DFT results

crystal & space group & system & theory & remark & result & observed \\
\hline
yttrium gallium indium nitride (YGaIn$_{4}$N$_{6}$) & P$\bar{3}$m1 & - & PET-OMAD-S+D3(BJ) (machine-learned potential) & - & second-order elastic constant C$_{44}$ 91.83 GPa; maximum zone-centre phonon frequency ω$_{max}$ of the modelled cell 599.2 cm⁻¹; Poisson's ratio (Hill) 0.293; polycrystalline longitudinal sound velocity 6.087 km/s; S-wave velocity of the polycrystalline material 3.292 km/s; θ$_{D}$^el 476.8 K & - \\
MgGaAlO4 & Imma & - & HSE06@PBE & - & calculated maximum gap around the Fermi energy 5.697 eV; calculated ε(lowest unoccupied) − ε(highest occupied) 5.697 eV & - \\
KNbO3 & Pm & Hf substituting for Nb, under +2.25% of biaxial strain in the (001) plane, 1 in 6 & LDA & doubtful: the moment doesn't fit the electron count, so bands are partly filled on this k-mesh & total spin moment per cell 0.507 μB; maximum spin magnetic moment on a single atom 0.025 μB & - \\
GaAl3O6 & R3 & neutral Al-on-Ga antisite, 40-atom cell, from the pure elements & revPBE & doubtful: it includes the strain energy of another functional's geometry & ΔE$_{f}$ -3.0 eV & - \\
SiGe & Fm$\bar{3}$m & - & PBE & - & lattice parameter along the a axis 5.236 angstrom; ρ 4.661 g/cm³; mean nearest-neighbour distance 2.618 angstrom; mean interatomic distance between germanium and its 6 nearest neighbouring atoms 2.618 angstrom & - \\
gallium indium antimonide (GaInSb$_{2}$) & P3m1 & - & PBE & doubtful & G$_{H}$ 21.48 GPa; Hill-averaged Young's modulus 54.78 GPa; second-order elastic constant C$_{11}$ 69.15 GPa; second-order elastic constant C$_{12}$ 28.75 GPa; second-order elastic constant C$_{13}$ 20.90 GPa; second-order elastic constant C$_{33}$ 87.08 GPa & - \\
beryllium silver gallium sulfide (BeAgGaS$_{3}$) & P$\bar{1}$ & - & LDA & - & bulk modulus B$_{0}$ 63 GPa & - \\
Pb$_{2}$SeTe & P$\bar{1}$ & P substitutional on Se, 1 in 8 & r2SCAN & doubtful: the cells may differ in a second way, such as a distortion that only some of them made, so their differences needn't come from the stated change & substitution energy E$_{sub}$ 2.0 eV & - \\
TiSTe & - & isolated sheet, under +3% of biaxial strain in its plane & AM05 & doubtful & work function 4.8 eV & - \\
MgTiO3 & P-1 & neutral Mg interstitial, 30-atom cell & LDA & - & calculated maximum gap around the Fermi energy 3.642 eV; calculated ε(lowest unoccupied) − ε(highest occupied) 0.000 eV & undoped MgTiO3 (R-3): band gap 3.7 eV (298 K) \\
Al$_{7}$P$_{4}$As$_{3}$ & R3m & neutral As-site vacancy (site 2 of 3), 42-atom cell & PBE+D3(BJ) & doubtful & total spin moment per cell 0.108 μB; maximum spin magnetic moment on a single atom 0.021 μB & - \\
YInB$_{2}$N$_{4}$ (010) surface & Cm & 4.3 Å film & PBE & - & surface energy γ 1.1 J m-2 & - \\
gallium vanadium nitride (Ga$_{3}$V$_{3}$N$_{8}$) & Pm & C substitutional on N (site 3 of 8), 1 in 16 & PBEsol & - & substitution energy E$_{sub}$ 3.4 eV & - \\
Ga$_{2}$TeSe & P$\bar{6}$m2 & Sb substitutional on Te, 1 in 8 & LDA & doubtful: it includes the strain energy of another functional's geometry & substitution energy E$_{sub}$ 1.1 eV & - \\
elemental silicon-II & - & substitutional In atom, 1 in 48 & PET-OMAD-S (machine-learned potential) & - & substitution energy E$_{sub}$ 0.8 eV & - \\
cadmium indium aluminum oxide (CdInAlO$_{4}$) & R3m & (11$\bar{2}$0)-oriented surface, 8.4 Å film & PBEsol+D3(BJ) & - & calculated E$_{g}$ (direct) 1.094 eV & - \\
CaSi$_{2}$ (calcium disilicide) & - & (11$\bar{2}$0)-oriented film, about 8 Å thick, with Sr for the outermost Ca & PBEsol & - & work function 3.4 eV & - \\
beta-trisilicon tetranitride (0001) surface & - & 5.8 Å film & PBE & - & ionisation energy 6.2 eV & - \\
Ti2Mo5 & Fmmm & Ta substituting for Mo (next to 6 Mo and 2 Ti), 5% Ta & PBEsol & - & lattice parameter along the a axis 3.131 angstrom; cell length b 4.510 angstrom; c 30.65 angstrom; average bond length at the dopant site (8 nearest neighbors) 2.754 angstrom; relative change in volume per atom 0.623 % & - \\
In$_{6}$Sb$_{3}$PAs$_{2}$ & P3m1 & - & LDA & - & V/N 30 Å³/atom & - \\
rock-salt LiCl & Fm-3m & (110) surface, 14.3 Å film & PBEsol & - & electron affinity χ 1.5 eV & - \\
Ti$_{2}$CN & R$\bar{3}$m & - & PBE & - & lattice parameter along the a axis 3.030 angstrom; c 14.89 angstrom; ρ 5.124 g/cm³; mean nearest-neighbour distance 2.142 angstrom; closest atom–atom distance 2.138 angstrom & - \\
Ni-Cu compound NiCu & C2/m & (001)-oriented surface, 16.8 Å film & r²SCAN+rVV10 & - & work function 4.7 eV & - \\
Ti-Mo compound TiMo$_{6}$ & P$\bar{1}$ & neutral C interstitial defect, 28-atom cell & r2SCAN & - & N(E) within ~0.4 eV of E$_{F}$ 0.577 states/eV per atom & - \\
4H-carborundum (10$\bar{1}$0) surface & - & 5.3 Å film, hydrogen-capped & r2SCAN & - & electron affinity χ 1.7 eV & - \\
BN (boron nitride) & Fmm2 & isolated sheet, 4 layers & HSE06@PBE & - & ionisation energy 6.5 eV & - \\
Ti2W2Cu & Cm & - & PBEsol & - & lattice parameter along the a axis 9.586 angstrom; cell length b 3.234 angstrom; c 6.784 angstrom & - \\
MgCd$_{5}$S$_{3}$Se$_{3}$ & P3m1 & neutral H interstitial defect, 36-atom cell, from the pure elements & WC & doubtful: it includes the strain energy of another functional's geometry & ΔE$_{f}$ 1.5 eV & - \\
SnGeSiN$_{4}$ (100) surface & P2$_{1}$/m & 14.2 Å film & PBE+D3(BJ) & - & ionisation energy 4.8 eV & - \\
GeSb$_{2}$Te$_{4}$ (GST-124) & R3m & - & RPBE & - & calculated energy band gap 0.2 eV & - \\
HfTiS$_{2}$Se$_{2}$ & Pm & As substitutional on Se (next to 1 Hf and 2 Ti), 1 in 8 & PET-OMAD-S (machine-learned potential) & doubtful: it includes the strain energy of another functional's geometry & substitution energy E$_{sub}$ 1.8 eV & - \\
WO$_{3}$ (tungstia) & Im$\bar{3}$ & - & PBE & - & lattice parameter along the a axis 7.668 angstrom & - \\